Calculations on Re diffusion along the Σ3 (111)[1-10] symmetric tilt grain boundary in bcc Mo with r2SCAN meta-GGA (remark: this method missed its lab check) yield an E_seg relative to the most stable bulk Mo site (negative = bound) of -0.47 eV.

With HSE06 hybrid DFT, we obtain for the point defect Sc_Si in β-Si3N4 in P6_3/m (charge 0, spin 1/2, about Cs symmetry, nucleus: Sc with 4 N at 1.97 to 2.06 Å, part of the defect, 2.06 Å from the atom with the most spin) a local spin population from Voronoi analysis of -0.006 electrons, a l = 0 projected spin population in the atom's PAW sphere of -0.002 electrons, a local p-channel spin population (PAW-sphere projection) of 0.001 electrons and a d-orbital spin population in the atom's PAW sphere of -0.009 electrons.

Calculations on the recoil ejection of I from the surface of Si(100)(2×1) with H–Si–Si–H dimers after replacement of H by I to a coverage of 0.8 × 10¹⁴ atoms/cm² (4.331 eV primary knock-on atom I in the topmost position, 1 I–Si bond to the slab, directed along the normal toward vacuum, 1.18 nm² cell, 0 K, one simulation) with r2SCAN molecular dynamics yield a potential energy change at 20.59 fs of 0.55 eV, a potential energy change at 42.59 fs of 1.32 eV, a potential energy change at 71.19 fs of 2.25 eV, a potential energy change at 104.19 fs of 3.00 eV and a potential energy change at 148.19 fs of 3.27 eV.

With PBEsol ΔSCF on r2SCAN+rVV10 geometries, we obtain for a Cl atom (bonded to Al of the surface) of reacted SiMe3Cl (split into C3H9Si (on O) and Cl (on Al)) on clean α-Al2O3(1-102) slab (adsorbed at an areal density of 0.82/nm²) (remark: its lab check passed, but had no case like this; other products may be lower) a Cl 2p3/2 core ionization energy (relative to the vacuum level of the surface with no adsorbate, calibrated using one experimental peak) of 203.10 eV.

With r2SCAN-D4/SMD//B3LYP-D4 with no outer waters, we obtain for the reaction of [WO2(OH)2(H2O)2] with C2H4O2 in water to give [WO2(C2H3O2)(OH)(H2O)2] and H2O (ligand, in any protonation state: acetate) (remark: not checked against measurements, and ωB97M-V/SMD's mean absolute error on binding constants is 9.3 log units) a log10 equilibrium constant (25 °C) of -0.5.

Calculations on the aqueous cleavage of the Si-O bond of Si(OH)-O at a bridgehead of the cage Si(OSiH2O)3SiH (a cluster model of SiO2) by water (helped by H3PO4) (3 extra explicit H2O, [etchant] = 1 M, associative alternative to the lowest pathway found) with LC-ωPBE-D3(BJ)/SMD//B3LYP-D4 (remark: this method missed its lab check) yield a Gibbs free energy of activation ΔG‡ at 25 °C for the greatest climb from the reactants or any previously reached minimum of 82.1 kJ mol⁻¹.

Calculations on the point defect Au_Si in zinc-blende SiGe (an ordered alloy, charge +1, spin 1, about C1 symmetry, nucleus: Au with 4 Ge at 2.49 to 2.53 Å, part of the defect and with the most spin) with DD-PBE0 on HSE06 geometries (remark: the ground state is unsure) yield a local spin population from Voronoi analysis of 0.295 electrons.

Calculations on a surface Hf atom (bonded to 7 O, and to F of the adsorbate; 3.7 Å below the adsorbate-free surface's top heavy atom) beside intact adsorbed ClF3 on HfO2 (amorphous, 6.7 surface F per nm²) (adsorbed at an areal density of 0.84/nm²) with PBEsol ΔSCF on r2SCAN+rVV10 geometries (remark: its lab check passed, but had no case like this; one small patch, and a learned potential made the glass; the surface is metastable, as it has a lower form; partly dissociated, with a bond stretched by over 18%; at best metastable, as a reacted form is lower; less sure for a transition metal in a compound) yield a ΔBE(Hf 4f7/2) vs. the substrate peak of 0.57 eV.

Calculations on an O atom (bonded to 1 Ga and 2 Zn; 2.47 Å from the defect) at interstitial H (charge -1; as H on metal; nearest metals Zn at 1.6 Å, Zn at 1.7 Å, Zn at 2.0 Å, Zn at 2.7 Å and Zn at 3.4 Å) in amorphous oxide of Ga and Zn in the atomic ratio 1:2 with LAK on r2SCAN geometries (remark: such values missed their lab check; a learned potential made the glass; usually not the lowest form at this charge) yield a ¹⁷O C_Q of 4.39 MHz.

Calculations on the reaction Si-O + H2 → Si-H + H-O of one molecule with one Si-O bond in amorphous-phase La2Si2O7 (at one typical 1.63 Å bond of the attacked SiO4 unit, leaving O shared by 1 Si and 2 La, its other bonds at 103° and 134° to this one) with r2SCAN on r2SCAN+rVV10 geometries (remark: barely checked against measurements; a learned potential made the glass; other bonds change too; probably about 0.2 eV too low, to judge by coupled cluster on molecules; the search is unsure in glasses with a metal; the highest of 2 saddles; includes the molecule's move from another atom, where it may react more easily) yield a barrier height from the molecule's lowest-energy configuration adjacent to the bond of 2.15 eV.

Calculations on an O atom (bonded to 1 Ga at 1.97 Å, 2 Zn at 1.99 to 2.04 Å and 1 In at 2.36 Å; 2.9 Å from the defect's centre; 3.3 Å into the amorphous InGaZnO4 from the interface) at Cu on Ga's site with added H (charge -1; 3.7 Å into the amorphous InGaZnO4 from the interface) in a stack of amorphous InGaZnO4 capped with amorphous SiO2 (model no. 2) with PBEsol ΔSCF on HSE06 geometries (remark: atoms' shifts narrowly missed their lab check; one small model of the interface; includes a wider rearrangement of the stack; a lower structure may be missing) yield an O 1s core-level shift with respect to the mean binding energy in the interior of a-InGaZnO4 without the defect of -0.13 eV, an O 1s core-level shift in the initial-state approximation, relative to the average for atoms inside the amorphous InGaZnO4 in the absence of the defect of -0.01 eV and an O 1s CLS, screening part (ref. mean line inside defect-free a-InGaZnO4) of -0.12 eV.

Calculations on the aqueous oxidation of the Ge-Si bond of GeH(SiH3)(OH)-SiH3 (a cluster model of SiGe) by H2O2 with NH3 (3 further explicit waters, etchant at 1 mol/L, its parts already together, multistep oxidation) with LC-ωPBE-D3(BJ)/SMD//B3LYP-D4 (remark: this method missed its lab check) yield a free energy of the pre-reaction complex with respect to the isolated reactants at 25 °C of 23.7 kJ mol⁻¹, a ΔG_TS1 referenced to the separate reactants (Si–O bond making and H transfer, T = 25 °C) of 55.7 kJ mol⁻¹, a free energy ΔG_int at 25 °C of the reaction intermediate prior to bond scission relative to the free reactants of 45.5 kJ mol⁻¹, a Gibbs energy of the second transition state relative to the separated reactants (Ge-O forms, Ge-Si breaks, O-O breaks and 2 H transfers, 25 °C) of 97.6 kJ/mol and a free energy of the product complex with respect to the isolated reactants at 25 °C of -414.5 kJ mol⁻¹.

With ωB97M-V/SMD//B3LYP-D4, we obtain for the aqueous cleavage of the Si-H bond of Si(OSiH3)(SiH3)2-H (a cluster model of silicon's native oxide) by F⁻ with NH4⁺ (3 additional explicit water molecules, 1 M preassociated etchant, associative pathway) (remark: this method missed its lab check) an E_elec(RC) rel. to isolated reactants of -40.9 kJ mol⁻¹, an electronic energy of INT (adduct) relative to infinitely separated reactants of -40.7 kJ mol⁻¹, an E_elec of the Si–H cleavage/H-transfer transition state TS2 relative to the sum of the isolated reactant energies of 30.1 kJ mol⁻¹ and an electronic energy of the product complex relative to the isolated reactants of -95.7 kJ mol⁻¹.

With rev-vdW-DF2, we obtain for an ordered monolayer of the carboxylic acid C13H26O2 (R-COOH → RCOO* + ½ H2, R = dodecyl) on bare NiAl(110) surface (3.46 molecules/nm², 2 per cell) (remark: this kind of calculation missed its lab check) a molecular layer thickness, taken as the vertical distance from the uncoated surface's top atom to the layer's top atom, H not counted of 12.2 Å.

With RPBE, we obtain for N diffusion along the coincidence-site-lattice interface between Cu(111) and Ti(0001) (near-coincidence match 4:3, rotated through 30°, Ti layer strained in plane by -0.6% and -0.6%) (remark: the same calculation in r2SCAN missed its lab check; an idealized interface; metastable, as the host can rebuild around the defect; the defect probably lies lower away from the interface) a total activation energy for diffusion along [-101] of 0.29 eV, a total activation energy for diffusion along [1-21] of 0.29 eV, an activation energy in the easiest direction minus the bulk value of -0.57 eV and a ΔQ + E_seg for the direction of lowest activation energy, with ΔQ = Qgb − Q_bulk of -4.36 eV.

Calculations on H_i-Al_Ge in alpha-quartz GeO2 in P3_121 (charge +1, spin 1/2, about C1 symmetry, nucleus: O with 1 Al at 1.70 Å and 1 Ge at 1.73 Å, 2.7 Å from the atom with the most spin) with HSE06 hybrid DFT (remark: HSE06, which gave the structure, may spread the hole too far) yield a local p-channel spin population (PAW-sphere projection) of 0.106 electrons.

With HSE06 ΔSCF, we obtain for an O atom (bonded to 3 Al at 1.80 to 1.85 Å; 4.0 Å from the defect's centre; 2.8 Å into the amorphous Al2O3 from the interface) at an O vacancy (charge +2; 0.5 Å into the amorphous Al2O3 from the interface) in a stack of amorphous ZrO2 on an amorphous Al2O3 substrate (remark: atoms' shifts narrowly missed their lab check; one small model of the interface; includes a wider rearrangement of the stack; not converged with the cell's size) an O 1s CLS vs. the same atom with the defect absent of 0.63 eV.

With r2SCAN+rVV10, we obtain for the band of the symmetric Mo-Cl stretch of Cl bonded to Mo (one mode per cell) at the reacting site after the step O-H* + O-MoOCl3* → (O)2MoOCl2* + HCl (earlier: MoOCl4 binds at O-H and loses Cl as HCl) on amorphous SiO2 with 4.1 OH/nm² (in-plane cell area of 1.5 nm²) (remark: such values missed their lab check in r2SCAN+rVV10; one small patch, and a learned potential made the glass; the product may have lower forms; less sure, as it couples to atoms that were held) a harmonic frequency of 395 cm⁻¹ and a harmonic frequency with H replaced by D of 396 cm⁻¹.

With r2SCAN meta-GGA, we obtain for NbN (niobium nitride) in Fm-3m ([111] tensile test under a steady hydrostatic tensile preload of 2 GPa, otherwise free to deform, stress and strain zeroed after preloading) (remark: in r2SCAN the structure is unstable, or nearly so, even before it's strained) a true stress in tension at 1% strain of 1.79 GPa, a true stress in tension at 2.5% strain of 4.69 GPa, a true stress in tension at 5% strain of 9.99 GPa, a true stress in tension at 7.5% strain of 14.4 GPa, a true stress in tension at 10% strain of 18.0 GPa and a true stress in tension at 12.5% strain of 20.0 GPa.

With r2SCAN meta-GGA, we obtain for a Zn atom (bonded to 4 O; 3.79 Å from the defect) at an O vacancy (charge +2; the missing O was bonded to 4 Zn; nearest metals Zn at 2.2 Å, Zn at 2.5 Å, Zn at 2.6 Å, Ga at 3.3 Å and Ga at 3.6 Å) in amorphous In-Ga-Zn-O (In:Ga:Zn = 1:1:2) (remark: such values missed their lab check; a learned potential made the glass) a ⁶⁷Zn C_Q of 21.7 MHz and an EFG tensor asymmetry of 0.49.

With r2SCAN meta-GGA, we obtain for an O atom (bonded to 3 In; 2.61 Å from the defect) at interstitial H (charge +1; as a hydroxyl; nearest metals In at 2.4 Å, In at 2.6 Å, Zn at 2.8 Å, In at 2.8 Å and In at 2.8 Å) in amorphous In-Zn oxide (In:Zn = 5:1) (remark: not checked against measurements; a learned potential made the glass; without the cell's charged background, about 0.2 eV higher per unit of positive charge; with the core hole its sign may differ) a ΔEB(O 1s, initial state) with respect to the pristine-film O average of -0.32 eV and an initial-state contribution to the O 1s binding energy shift, referenced to the same atom with no defect present of 0.17 eV.

With HSE06 hybrid DFT, we obtain for O-deficient site (V_O) with 2 H added, close to the a-HfO2/a-SiO2 interface (depth in a-HfO2 = 5.5 Å, relative to interface 1) (remark: one site in one model; shallow levels aren't counted; the passivant doesn't stay bonded at the defect) a stable charge state at the VBM of amorphous HfO2 of 4 e and a thermodynamically stable charge state for EF at the a-HfO2 CBM of 0.00 e.

With LAK ΔSCF on r2SCAN geometries, we obtain for a Ga atom (neighbours O at 1.85, 1.87, 1.88 and 2.24 Å; H at 1.71 Å; nearest metal In at 3.02 Å; 1.71 Å from the defect) at an O vacancy holding two H (charge 0; as two H on metals; the missing O was bonded to 1 In and 2 Ga; nearest metals Ga at 2.1 Å, In at 2.1 Å, Ga at 2.4 Å, Ga at 3.2 Å and In at 3.7 Å) in amorphous In-Ga-Zn oxide (In:Ga:Zn = 3:2:1) (remark: not checked against measurements; a learned potential made the glass) a ΔBE(Ga 2p) relative to the Ga mean in the defect-free film of -0.01 eV.

Calculations on a C atom (in C2H5Zn; bonded to 2 H, C and Zn) of the adsorbed product of the step O-H* + ZnEt2 → O-ZnEt* + C2H6 on hydroxyl-covered m-ZrO2(-111) with terminal OH at 2.3/nm², bridging OH at 2.3/nm² and H2O at 2.3/nm² (adsorbed at an areal density of 0.75/nm²) with PBEsol ΔSCF on r2SCAN+rVV10 geometries (remark: not checked against measurements; the product may have lower forms) yield a core-level C 1s binding-energy shift relative to C bonded to 2 H, C and Zn in gaseous ZnEt2 of -1.00 eV.